Task: estimate the r²SCAN result for Sr_Mg in rocksaline MgMoN2 (on 1 of 8 sublattice sites) (remark: doubtful).
Answer: energy of substitution 2.67 eV

Q: What does r²SCAN give for Cu3La2Si (space group P6_3/mmc)?
A: The unit-cell parameter a is 5.569 Å, the lattice parameter c is 8.233 Å, the ρ_calc is 7.456 g/cm3, the ⟨dNN⟩ is 2.704 Å and the smallest interatomic separation is 2.551 Å.

Task: estimate the HSE06 result for a (100) slab of CuNpOP (space group P4/nmm) (slab thickness = 3.7 Å).
Answer: calculated band gap Eg 0.00 eV

Task: estimate the PBEsol result for CoGe4Mo (space group Pmc2_1) (remark: without LO-TO splitting).
Answer: maximum zone-center phonon frequency (no LO-TO splitting) 288 cm⁻¹

Q: What does PBEsol give for a (110) slab of F8Ni2Pt (space group C2/m) (slab thickness = 10.8 Å) (remark: not the ground state)?
A: The max. atomic spin moment ms is 1.639 μB.

Q: What does HSEsol give for Ag4NbPt (space group P2/m)?
A: The average DOS within approximately ±0.4 eV of the Fermi level is 0.491 states/eV per atom.

Q: What does r²SCAN+D3(BJ) give for ordered SnS0.5Se1.5 (space group P-1) (remark: doubtful)?
A: The hole effective mass (harmonic mean over directions) is 1.150 m_0.

Q: What does mBEEF give for the (11-20) surface of Ba2NiP (space group R3m) (6.1 Å film)?
A: The average DOS within approximately ±0.2 eV of the Fermi level is 0.604 states/eV per atom.